Calculated properties

ScTa5 in Cmmm, at 1 GPa / HSEsol+SOC (remark: doubtful: it includes the strain energy of another functional's geometry) / enthalpy relative to the Cm structure: -64.05 meV/atom